DFT results

Task: estimate the r2SCAN+rVV10 result for t-HfO2(101)/CaCd2P2(0001).
Answer: work of separation 0.760 J m-2, shortest interatomic distance across the interface 2.29 angstrom and interface dipole potential step ΔV 0.00363 eV

Task: estimate the a dielectric-dependent hybrid + SOC result for a KTa0.75Sb0.25O3/Sr0.5Ca0.5Sn0.25Ti0.75O3 heterostructure, coherently strained to (001)-oriented K0.5Ag0.5TaO3 (remark: this method failed a lab check: barrier for electrons).
Answer: band offset CBM(Sr0.5Ca0.5Sn0.25Ti0.75O3) − CBM(KTa0.75Sb0.25O3) 0.178 eV